[r2SCAN+U] monoclinic LiFe₂F₆ (P2) (remark: the magnetic order is undecided): net magnetic moment μ = 0.4 μB per atom
[r²SCAN] TlOs2O4(PO4) (C2): net magnetic moment μ = 0.0 μB per atom
[r²SCAN] cubic Fe₃Co₈Be₂Si₃ (Pm-3m): volume = 10 Å³/atom
[HSE06] tetragonal LaAc₃Fe₄O₁₂ (P4₂/nmc): computed energy band gap = 3.7 eV
[r2SCAN+rVV10] rhombohedral Sr₂AuO₂I (R-3m): E_f = -2.1 eV atom⁻¹
[r2SCAN+rVV10] hexagonal Mg₃PN (P6₃/mmc): net magnetic moment μ = 0.0 μB per atom
[PBE] orthorhombic LaNi₂Zn (Pnma): G = 21.8 GPa, modulus of elasticity = 60 GPa
[r²SCAN] orthorhombic ScNiB₄ (Cmmm): mass per unit volume = 4.66 g/cc, energy relative to competing phases = -35 meV/atom, cohesive energy (E_coh) = 6.18 eV atom⁻¹, electronic density of states at the Fermi level N(EF) = 0.31 per eV per atom